Calculated properties

Within GAM, a neutral hafnium-on-zirconium antisite (HfZr) in Hf4ZrN4 in I4/m (36-atom cell) is found to have an electronic density of states near the Fermi level (within about 0.4 eV) of 0.382 states/eV per atom.
Within HSE06, the (100) facet of RhCo in I4_1/amd (7.2 Å film) (remark: doubtful: it includes the strain energy of another functional's geometry) is found to have a specific surface energy of 1.87 J/m^2.